Simulation summary

## orthorhombic vanadium monoboride in Pnma
r2SCAN meta-GGA results
lattice constant a: 5.653 Å
lattice constant b: 2.968 Å
lattice constant c: 4.299 Å
density: 5.686 g/cm³
mean distance to the nearest neighbour: 2.008 Å
mean distance from V to its 7 nearest neighbours: 2.248 Å
experiment: VB (CrB type, Cmcm): density 5.44 g/cm³ (pycnometry)